First-principles data

crystal & symmetry & case & theory & mean density of states in a window of roughly ±0.4 eV centred on E$_F$ [states/eV per atom] \\
\hline
Nb$_2$La$_2$O$_5$S$_2$ & I4/mmm & - & DFT (r2SCAN) & 0.371 \\
WTa$_2$Si$_2$ & P4/mbm & V$_{\mathrm{Ta}}^{0}$, calculated in a cell of 30 atoms & DFT (r2SCAN) & 0.462 \\